Computed values

In8Al8SbAs15 [P2221] was studied in r2SCAN+rVV10, where its total magnetic moment per atom equals 0.00 μ_B/atom.
Within optB86b-vdW, B₃S₃Cl₃ [P6₃/m, no. 176] is found to have a theoretical density of 1.78 g/cm³ and an E_compound − E_competing phases of -10 meV/atom.
Within DFT-r2SCAN, the (11-20) surface of NbPtAl [P63/mmc] is found to have a work function Φ of 4.85 eV.
Sc₂Ir₃Ga [Cmmm, no. 65] was studied in DFT-r2SCAN, where its bulk modulus B equals 198 GPa.
YThHfN₃ [P3m1, no. 156] was studied in DFT-r2SCAN, where its modulus of rigidity equals 126 GPa and its Young's modulus of elasticity equals 313 GPa.
KLiSn₂O₂F₆ [Pnma, no. 62] was studied in DFT-r2SCAN, where its E_ST(h⁺) equals 1.53 eV and its hole polaron level depth (ε_pol − E_VBM) equals 3.52 eV.
Sr7Ag24CuF48 [Pm] was studied in DFT-r2SCAN (remark: the magnetic order is undecided), where its maximum local moment m_max equals 0.71 μB, its volume magnetization μ_0M equals 0.03 T and its absolute value of the spin polarization at E_F equals 20 %.
Within DFT-HSE06, barium disilicate [P3₁21, no. 152] is found to have a theoretical E_g^dir of 5.93 eV.
ordered GeTe₀.₅Se₀.₅ [R3m, no. 160] was studied in r2SCAN+rVV10, where its total magnetic moment per atom equals 0.00 μ_B/atom.
Within DFT-r2SCAN, Ba₃Sc₂O₅I₂ [I4/mmm, no. 139] is found to have a ΔE_f of -3.12 eV atom⁻¹.
Within DFT-r2SCAN, the (001) surface plane of ScTi₂N₂ [Immm, no. 71] is found to have a γ_surf of 2.06 J/m².
The (021) surface plane of ZnTa₃S₆ [P2₁/m, no. 11] was studied in DFT-PBEsol, where its γ_surf equals 0.54 J/m².